First-principles data

At the DFT-r2SCAN level, an O-vacancy defect with 2 added H near the interface of amorphous SiO$_2$ on amorphous InGaZnO$_4$, model 2 (1.2 Å deep in a-InGaZnO$_4$, measured from interface 1) (remark: one site in one model; the passivant doesn't stay bonded at the defect; the defect moves or rebonds away from this site; this method missed its lab check) shows an O–H bond length in charge state +4 of 0.977 angstrom, a harmonic O–H stretching wavenumber in charge state +4 of 3581 cm^-1, an anharmonically corrected O-H stretching frequency, q = +4 of 3386 cm^-1, a harmonic O-D stretching-mode wavenumber in the +4 charge state of 2607 cm^-1 and an anharmonic ν(O-D), q = +4 of 2503 cm^-1.
At the DFT-r2SCAN level, an O vacancy with added H and F near the interface of amorphous HfO$_2$ on amorphous InGaZn$_4$O$_7$ (0.2 Å deep in a-HfO$_2$, measured from interface 1) (remark: one site in one model; this method missed its lab check) shows an O–H bond length in charge state +2 of 0.982 angstrom, a harmonic O–H stretching wavenumber in charge state +2 of 3382 cm^-1, an anharmonically corrected O-H stretching frequency, q = +2 of 3090 cm^-1, a harmonic O-D stretching-mode wavenumber in the +2 charge state of 2462 cm^-1 and an anharmonic ν(O-D), q = +2 of 2309 cm^-1.
At the r2SCAN+rVV10 level, a dangling bond on oxygen bridging two hafnium atoms, with hydrogen introduced, near the interface of an amorphous HfO$_2$ film on a single layer of WSe$_2$ (1.5 Å deep in a-HfO$_2$, measured from interface 1) (remark: one site in one model; this method missed its lab check) shows an O–H bond length in charge state 0 of 0.969 angstrom, a harmonic O–H stretching wavenumber in charge state 0 of 3609 cm^-1, an anharmonically corrected O-H stretching frequency, q = 0 of 3370 cm^-1, a harmonic O-D stretching-mode wavenumber in the 0 charge state of 2628 cm^-1 and an anharmonic ν(O-D), q = 0 of 2501 cm^-1.
According to DFT-r2SCAN, Al_Ga-H complex near the a-HfO$_2$/a-InGaZnO$_4$ interface (6.4 Å deep in a-InGaZnO$_4$, measured from interface 1) (remark: one site in one model; this method missed its lab check) has an O–H bond length in charge state +1 of 0.978 angstrom, a harmonic O–H stretching wavenumber in charge state +1 of 3437 cm^-1, an anharmonically corrected O-H stretching frequency, q = +1 of 3159 cm^-1, a harmonic O-D stretching-mode wavenumber in the +1 charge state of 2502 cm^-1 and an anharmonic ν(O-D), q = +1 of 2356 cm^-1.